{"formula": "tungsten disilicide (WSi₂)", "sg": "I4/mmm, No. 139", "case": "C11b structure, [001] tension at a constant hydrostatic pressure of 4 GPa, other stress components relaxed, stress and strain relative to the hydrostatic state", "xc": "r²SCAN", "length of the most stretched W–Si bond at 0% tensile strain [angstrom]": 2.598, "length of the most stretched W–Si bond at 1% tensile strain [angstrom]": 2.625, "length of the most stretched W–Si bond at 2.5% tensile strain [angstrom]": 2.666, "length of the most stretched W–Si bond at 5% tensile strain [angstrom]": 2.737, "length of the most stretched W–Si bond at 7.5% tensile strain [angstrom]": 2.810}